Computed values

| crystal | functional | bulk modulus in the random-phase approximation [GPa] |
|---|---|---|
| 3R-CuYO2 | the RPA on the bulk modulus (on r²SCAN's orbitals) | 124.3 |